Simulation summary

r²SCAN predicts that an O atom (bonded to 1 In, 1 Ga and 2 Zn; 3.35 Å from the defect) at an O vacancy (charge 0; the missing O was bonded to 1 In, 2 Ga and 1 Zn; nearest metals Ga at 1.5 Å, Zn at 1.7 Å, Ga at 2.4 Å, In at 2.5 Å and In at 3.5 Å) in amorphous InGaZnO4 generated with a cooling rate of 270 K/ps (remark: not checked against measurements; a learned potential made the glass; with the core hole its sign may differ) has an O 1s binding energy shift in the initial-state approximation, relative to the O mean in the pristine film of -0.01 eV and an initial-state oxygen 1s core-electron binding energy minus that of the same atom without the defect of -0.16 eV.